First-principles data

| formula | symmetry | case | measured | theory | result |
|---|---|---|---|---|---|
| Cr₂InB₂ | Cmmm | +4.5% [010] uniaxial strain, lateral dimensions fixed | - | DFT-PBEsol | average DOS within approximately ±0.2 eV of the Fermi level 0.732 states/eV per atom; strain energy 14.76 meV per atom; axial stress under uniaxial loading (tensile positive) 9.212 GPa |
| NbCo2Cu | Fm-3m | on the lattice of NbCo2Al | - | DFT-r2SCAN | average DOS within approximately ±0.2 eV of the Fermi level 1.184 states/eV per atom; average Fermi velocity 2.375 10⁵ m/s; spin polarisation in the vicinity of the Fermi level -38.13 %; largest atomic spin magnetic moment 1.353 Bohr magnetons |
| Y₂Ru₂Zn | Immm | - | - | r2SCAN-L | average DOS within approximately ±0.2 eV of the Fermi level 0.858 states/eV per atom |
| Mn₄GaAl | Cmmm | -3.6% (001) biaxial strain | - | DFT-PBEsol | average DOS within approximately ±0.2 eV of the Fermi level 0.903 states/eV per atom; strain energy 46.45 meV per atom; average in-plane normal stress (+ tensile, − compressive) -19.98 GPa |
| Rh₃Cu₂In | P4/mmm | - | - | HSE12s | average DOS within approximately ±0.2 eV of the Fermi level 0.508 states/eV per atom; spin polarisation in the vicinity of the Fermi level -18.61 %; largest atomic spin magnetic moment 1.020 Bohr magnetons |
| ScMg2Sb | P4/mmm | - | - | DFT-PBEsol | average DOS within approximately ±0.2 eV of the Fermi level 0.627 states/eV per atom; average Fermi velocity 4.989 10⁵ m/s; ħω_p (directional average) 5.366 eV; basal-plane Drude plasma energy ħω_p 5.516 eV; Drude plasma frequency for light polarized along c 5.054 eV; ρ × λ (directional average) 10.99 10⁻¹⁶ Ω m² |
| Al₇In | Fm3̄m | - | - | SOGGA | average DOS within approximately ±0.2 eV of the Fermi level 0.419 states/eV per atom |
| Rh₄Ni | I4/m | under an applied pressure of 10 GPa | - | DFT-HSE06 | average DOS within approximately ±0.2 eV of the Fermi level 0.964 states/eV per atom |
| NbNi3 | Pmmn | +1.6% biaxial strain in the (010) plane, other dimensions held | - | DFT-HSE06 | average DOS within approximately ±0.2 eV of the Fermi level 0.399 states/eV per atom; strain energy 9.730 meV per atom; average in-plane normal stress (+ tensile, − compressive) 7.893 GPa |
| Nb₅Cr | Cmmm | - | - | DFT-HSE06 | average DOS within approximately ±0.2 eV of the Fermi level 0.943 states/eV per atom |
| TiTa₃Si₂ | Fmm2 | +1.5% (001) biaxial strain | - | DFT-PBEsol | average DOS within approximately ±0.2 eV of the Fermi level 0.621 states/eV per atom; strain energy 8.838 meV per atom; average in-plane normal stress (+ tensile, − compressive) 5.842 GPa |
| Ca₂N₂F | C2/c | - | - | optB86b-vdW | average DOS within approximately ±0.2 eV of the Fermi level 0.286 states/eV per atom |
| ZnV₄GaC₂ | P6̄m2 | - | - | N12 | average DOS within approximately ±0.2 eV of the Fermi level 0.508 states/eV per atom |
| Si₃GeSn₂ | P3m1 | - | - | DFT-PBEsol | average DOS within approximately ±0.2 eV of the Fermi level 0.029 states/eV per atom; Hill-averaged shear modulus GH 40.94 GPa; aggregate Young's modulus Y (VRH) 101.6 GPa; C11 124.2 GPa; C12 38.15 GPa; C13 31.82 GPa |
| Y₂CuAgSn | Amm2 | under an applied pressure of 4 GPa | - | DFT-PBEsol | average DOS within approximately ±0.2 eV of the Fermi level 0.701 states/eV per atom |
| Nb₂TaMo | Fm3̄m | - | - | optB86b-vdW | average DOS within approximately ±0.2 eV of the Fermi level 1.092 states/eV per atom; average Fermi velocity 5.852 10⁵ m/s |
| YNi₂SiP | I4mm | - | - | DFT (LDA) | average DOS within approximately ±0.2 eV of the Fermi level 0.427 states/eV per atom |
| B2 CoGa | - | +1% (111) biaxial strain | - | DFT-PBEsol | average DOS within approximately ±0.2 eV of the Fermi level 0.720 states/eV per atom; average Fermi velocity 2.626 10⁵ m/s; strain energy 2.921 meV per atom; average in-plane normal stress (+ tensile, − compressive) 3.966 GPa |
| TiW3B4 | Pmm2 | - | - | GAM | average DOS within approximately ±0.2 eV of the Fermi level 0.337 states/eV per atom |
| TiCl₃ | R3̄ | under an applied pressure of 3 GPa | - | rVV10 | average DOS within approximately ±0.2 eV of the Fermi level 0.665 states/eV per atom; spin polarisation in the vicinity of the Fermi level 99.89 %; largest atomic spin magnetic moment 0.802 Bohr magnetons |
| VPd2Au | P4/mmm | -1.5% uniaxial strain along [100] | - | HISS+SOC | average DOS within approximately ±0.2 eV of the Fermi level 0.415 states/eV per atom; average Fermi velocity 6.645 10⁵ m/s; axial stress under uniaxial loading (tensile positive) -2.962 GPa |
| Heusler Co₂MnGa | - | +1% (111) biaxial strain | unstrained Co2MnGa (L21, Fm-3m): ordered moment = 3 μB (for Mn) | DFT-HSE06 | average DOS within approximately ±0.2 eV of the Fermi level 0.260 states/eV per atom; spin polarisation in the vicinity of the Fermi level -4.29 %; largest atomic spin magnetic moment 4.022 Bohr magnetons |
| MgYCu2 | P63/mmc | - | - | DFT-HSE06 | average DOS within approximately ±0.2 eV of the Fermi level 0.670 states/eV per atom |
| InGa2B2Sb5 | R3m | - | - | r2SCAN+SOC | average DOS within approximately ±0.2 eV of the Fermi level 0.073 states/eV per atom |